Computed values

We ran HSE06 on Al,W-codoped polar orthorhombic HfO2 (Pca2₁) with 6.25% Al and 3.12% W on the cation sites (zero external stress, one Hf29Al2WO64 SQS supercell, one domain, index 1 for the long axis and 3 for the polar axis, pointing along P relative to fluorite) (remark: not checked against measurements; uncertain, as one strain is very soft) and found that its piezoelectric constant d33 is -3.6 pm/V, its piezoelectric constant d31 is -14.4 pm/V, its piezoelectric constant d32 is -0.3 pm/V, its piezoelectric constant d15 is -15.9 pm/V and its piezoelectric constant d24 is 5.2 pm/V.